formula & space group & theory & ΔH$_{f}$ [eV/atom] & measured \\
\hline
iron monoantimonide (FeSb) & Cmcm & r2SCAN & 0.09 & FeSb (P63/mmc): formation enthalpy = -10 kJ/mol, or -0.052 eV/atom \\
Sm(SeO$_{3}$)F & P2$_{1}$/m & r2SCAN & -2.54 & - \\
RbZnSb & P6$_{3}$/mmc & r2SCAN & -0.51 & - \\
Ta$_{2}$Ir$_{6}$B & Fm$\bar{3}$m & PBE & -0.54 & - \\
Ca$_{2}$InN & Cmcm & r2SCAN & -0.84 & - \\
NaTi$_{2}$O$_{4}$ & Pmmn & r2SCAN+U & -2.96 & - \\
KLa$_{2}$I$_{5}$ & I4/mcm & HSE06+D3 & -1.61 & - \\
LiAuI$_{4}$ & P2$_{1}$/c & optB86b-vdW & -0.41 & - \\
AuSbF$_{8}$ & P$\bar{1}$ & r2SCAN+D4 & -1.88 & - \\
P$_{4}$S$_{3}$Cl$_{2}$ & P2$_{1}$/m & r2SCAN+D4 & -0.29 & - \\
LiMnVF$_{6}$ & P312 & PBE & -2.68 & - \\
ordered Rb$_{0.5}$Na$_{0.5}$HgCl$_{3}$ & Pmn2$_{1}$ & r2SCAN+rVV10 & -1.39 & - \\
BeSiO3 & R-3m & r2SCAN & -2.96 & - \\
La3FeO5 & P63mc & r2SCAN+U & -3.19 & - \\
GdNbN2 & R-3m & r2SCAN & -1.49 & - \\
AuScO$_{2}$ & R$\bar{3}$m & r2SCAN & -2.43 & - \\
CaRh$_{4}$P$_{3}$ & P4/mmm & r2SCAN & -1.00 & - \\
BaPbF$_{4}$ & R$\bar{3}$m & r2SCAN & -3.36 & - \\
potassium tetrafluoromanganate(III) (KMnF$_{4}$) & P$\bar{1}$ & r2SCAN+rVV10 & -2.98 & - \\
NaInI4 & P2/c & r2SCAN+rVV10 & -0.84 & - \\
Bi$_{2}$MgHgS$_{5}$ & C2/m & r2SCAN & -0.64 & - \\
Ag$_{6}$Mo$_{10}$O$_{33}$ & P$\bar{1}$ & r2SCAN+rVV10 & -1.76 & - \\
KBaFe$_{4}$P$_{4}$ & Cmmm & r2SCAN & -0.66 & - \\
Rb$_{2}$NaFeCl$_{6}$ & Fm$\bar{3}$m & r2SCAN+rVV10 & -1.87 & - \\
ferrous chloride (FeCl$_{2}$) & C2/m & r2SCAN+U+rVV10 & -1.22 & FeCl2 (R-3m): formation enthalpy = -341.79 kJ/mol (298.15 K) \\
BaMn$_{3}$O$_{4}$ & Fm$\bar{3}$m & r2SCAN & -1.78 & - \\
MgNiF$_{6}$ & R$\bar{3}$ & r2SCAN & -2.50 & - \\
PdTeI & P4$_{2}$/mmc & r2SCAN & -0.35 & - \\
S$_{3}$O$_{5}$F$_{6}$ & P1 & r2SCAN+D4 & -1.58 & - \\
Zr3Pb & Pm-3m & PBE & -0.16 & - \\
Na$_{2}$CaCl$_{4}$ & I$\bar{4}$2d & r2SCAN+rVV10 & -2.40 & - \\
Na$_{3}$Ag$_{2}$Br$_{5}$ & I4/mmm & HSEsol & -1.21 & - \\